B2Fe3Mn (space group #42)
functional: DFT-LDA
formation energy: -0.4 eV per atom

GePbSe2 (space group #141)
functional: rev-vdW-DF2
formation energy: -0.4 eV per atom

Cd2HgS5Zn2 (space group #160)
functional: r2SCAN meta-GGA
formation energy: -0.7 eV per atom

SSeSn (space group #1)
functional: MACE-MPA-0 (machine-learned potential)
formation energy: -0.3 eV per atom

Al3GaO8Zn2 (space group #166)
functional: DFT (PBEsol)
formation energy: -2.5 eV per atom

AgAlCu (space group #44)
functional: DFT (PBE)
remark: doubtful: it includes the strain energy of another functional's geometry
formation energy: -0.1 eV per atom

AuCoFe2 (space group #47)
functional: MACE-MPA-0 (machine-learned potential)
remark: doubtful: it relaxed to a cell whose proportions differ from the given one's by over 8%
formation energy: 0.1 eV per atom

HfPtSi (space group #62)
functional: PET-OMat-S (machine-learned potential)
formation energy: -1.1 eV per atom

InGaSb2 (space group Pmn21)
functional: DFT (PBEsol)
formation energy: -0.1 eV per atom

monoclinic NaOH (space group P21/m)
functional: PBE+D3(BJ)
remark: doubtful: it includes the strain energy of another functional's geometry
formation energy: -1.4 eV per atom
observed: NaOH (Cmcm): formation enthalpy -425.8 kJ/mol (298 K)

Ga2AlAs3 (space group Imm2)
functional: optB88-vdW
remark: doubtful: it includes the strain energy of another functional's geometry
formation energy: -0.4 eV per atom

GeO8Si2Sn (space group #1)
functional: SevenNet-l3i5 (machine-learned potential)
formation energy: -2.1 eV per atom

O6PbSr2Ti (space group #99)
functional: revPBE
remark: doubtful: it includes the strain energy of another functional's geometry
formation energy: -2.2 eV per atom

scandium aluminate (space group #161)
functional: DFT (PBE)
remark: doubtful: it includes the strain energy of another functional's geometry
formation energy: -3.2 eV per atom

TiW (space group #65)
functional: MACE-MPA-0 (machine-learned potential)
formation energy: 0.0 eV per atom

rutile tungsten dioxide
functional: WC
remark: doubtful: it includes the strain energy of another functional's geometry
formation energy: -1.9 eV per atom
observed: WO2 (P21/c): formation enthalpy -589.5 kJ/mol (298.15 K)